Simulation summary

Crystal & Symmetry & Functional & Result \\
\hline
palladium diselenide & Pnnm & DFT (r2SCAN) & per-atom electron population of the occupied Pd(4d) states 9.0; occupied Pd 4d band centre relative to EF -3.34 eV; per-atom electron population of the occupied Se(4p) states 4.2; occupied Se 4p band centre relative to EF -4.38 eV \\
Y2Pd4Au3 & C2/m & DFT (r2SCAN) & reflectivity at 450 nm 47 %; reflectivity at 550 nm 47 %; reflectivity at 633 nm 49 %; reflectivity at 650 nm 49 % \\
Na3OsO4(OH)2 & P21/m & DFT (r2SCAN) & mh* (∥ b) 19 m₀; hole effective mass mh* at 14° from [001] 25 m₀ \\
La4OsBr4 & C2/c & r2SCAN+rVV10 & shortest La–Os bond length 3.03 Å; shortest La–Br bond length 3.05 Å \\
TlIn5Br6 & C2/m & r2SCAN+rVV10 & conduction-band effective mass 0.29 m₀ \\
Cu8SnS8 & P-4m2 & DFT (r2SCAN) & hyperbolic bandwidth 0.00 eV; mean imaginary part of the interband dielectric function from 800 to 2500 nm 9.1 \\
La3CuGe3 & Imm2 & DFT (r2SCAN) & magnetic moment 0.0 Bohr magnetons per atom \\
La2AgSi3 & Fmmm & DFT (r2SCAN) & ε″ (interband, 3 eV) 15; ε″ (interband, 5 eV) 8.7 \\